r2SCAN meta-GGA gives the (10-16)-twin boundary in WC-prototype TaN a minimum N-N distance of 2.44 Å, a d_min(N-Ta) of 2.06 Å and a minimum Ta-Ta distance of 2.69 Å.
r2SCAN meta-GGA gives the Σ3 (112)[1-10] symmetric tilt grain boundary in rock-salt ZrN a shortest N–N interatomic distance of 2.61 Å, a nearest-neighbor N-Zr distance (shortest) of 2.15 Å and a shortest Zr–Zr interatomic distance of 2.74 Å.